Computed values

MgYAu2 in P63/mmc was studied in HSE06, where its formation energy equals -0.80 eV/atom. Within SevenNet-0 (machine-learned potential), Ni7Al in Fm-3m is found to have a formation energy of -0.20 eV/atom. Within RPA@r²SCAN, VWHf<sub>2</sub>C<sub>4</sub> in No. 166 is found to have a formation energy of -0.61 eV/atom. Within HSE06, Pb2Cd2S3Se in Pmm2 is found to have a formation energy of -0.51 eV/atom. Within PBEsol, Cu<sub>3</sub>P<sub>2</sub> in No. 137 is found to have a formation energy of 0.01 eV/atom. Within r2SCAN, CoAsS in No. 14 is found to have a formation energy of -0.50 eV/atom. Within HSE06, Au12In3Sn in P4/mmm is found to have a formation energy of -0.10 eV/atom. Within PBEsol, Ca<sub>2</sub>LiIn<sub>3</sub>Al<sub>4</sub> in No. 115 is found to have a formation energy of -0.21 eV/atom. ScMnGe in No. 189 was studied in AM05, where its formation energy equals -0.59 eV/atom. Mg3VIr4 in R-3m was studied in LDA (remark: doubtful: it includes the strain energy of another functional's geometry), where its formation energy equals -0.42 eV/atom. EuMn<sub>4</sub>B<sub>4</sub> in No. 86 was studied in PBE+U, where its formation energy equals -0.29 eV/atom. Within rev-vdW-DF2, TaNb<sub>2</sub>ZrS<sub>8</sub> in No. 187 is found to have a formation energy of -1.26 eV/atom. Na<sub>2</sub>Li<sub>2</sub>IrO<sub>4</sub> in No. 12 was studied in PBEsol, where its formation energy equals -1.44 eV/atom. Within r²SCAN+D3(BJ), Sr<sub>2</sub>Al<sub>2</sub>Te<sub>5</sub> in No. 164 is found to have a formation energy of -1.09 eV/atom. Within PBEsol, AgIn2PSe2 in I-4m2 is found to have a formation energy of -0.31 eV/atom. In<sub>5</sub>Ga<sub>2</sub>As<sub>2</sub>Sb<sub>5</sub> in No. 160 was studied in optB88-vdW (remark: doubtful: it includes the strain energy of another functional's geometry), where its formation energy equals -0.13 eV/atom. CuScAlSe<sub>2</sub>Te<sub>2</sub> in No. 5 was studied in WC (remark: doubtful: it includes the strain energy of another functional's geometry), where its formation energy equals -0.59 eV/atom. Within SCAN+rVV10, BaBi<sub>2</sub>Ga<sub>2</sub>O<sub>7</sub> in No. 155 (remark: doubtful: it includes the strain energy of another functional's geometry) is found to have a formation energy of -1.90 eV/atom. Pd<sub>4</sub>AuAgSn<sub>4</sub> in No. 6 was studied in LDA (remark: doubtful: it includes the strain energy of another functional's geometry), where its formation energy equals -0.39 eV/atom. Within rev-vdW-DF2, LuPd<sub>5</sub>Al<sub>4</sub> in No. 123 (remark: doubtful: it includes the strain energy of another functional's geometry) is found to have a formation energy of -0.86 eV/atom. Within r2SCAN, CsRb2ReO4 in I-4 is found to have a formation energy of -1.78 eV/atom. Within WC, Ca3Ag3BiP2 in P-6 (remark: doubtful: it includes the strain energy of another functional's geometry) is found to have a formation energy of -0.70 eV/atom. Pb<sub>4</sub>CdS<sub>4</sub>Te in No. 87 was studied in r2SCAN, where its formation energy equals -0.61 eV/atom. Within TPSS, In<sub>3</sub>Ga<sub>3</sub>PSb<sub>5</sub> in No. 25 (remark: doubtful: it includes the strain energy of another functional's geometry) is found to have a formation energy of 0.02 eV/atom. Within HSE06, Ga<sub>4</sub>Al<sub>3</sub>As<sub>7</sub> in No. 146 is found to have a formation energy of -0.54 eV/atom. Within HSE06, ordered ZnTe<sub>0.4</sub>S<sub>0.2</sub>Se<sub>0.4</sub> in No. 1 (P1 ordering, 50% unlike pairs) is found to have a formation energy of -0.77 eV/atom. Ca<sub>2</sub>Ni<sub>3</sub>Ga in No. 166 was studied in BEEF-vdW, where its formation energy equals -0.32 eV/atom. Within r2SCAN, Sr<sub>2</sub>ZnGa in No. 160 is found to have a formation energy of -0.35 eV/atom. Within LDA, NbPt<sub>2</sub>Al<sub>3</sub> in No. 123 is found to have a formation energy of -0.73 eV/atom. cubic perovskite GeTiO<sub>3</sub> was studied in MACE-MPA-0 (machine-learned potential), where its formation energy equals -2.08 eV/atom. Y<sub>3</sub>La<sub>3</sub>Ta<sub>2</sub>O<sub>14</sub> in No. 5 was studied in LDA (remark: doubtful: it includes the strain energy of another functional's geometry), where its formation energy equals -3.73 eV/atom. Li6UO6 in R-3 was studied in r2SCAN, where its formation energy equals -2.57 eV/atom.